First-principles data

ReO3-type molybdenum trioxide [Pm-3m], on the lattice of OsO3 by r2SCAN meta-GGA -> polycrystalline shear modulus in the Voigt-Reuss-Hill approximation 131.5 GPa, Hill-averaged Young's modulus 342.0 GPa, elastic stiffness c11 712.6 GPa, elastic stiffness c12 72.18 GPa, elastic stiffness c44 65.24 GPa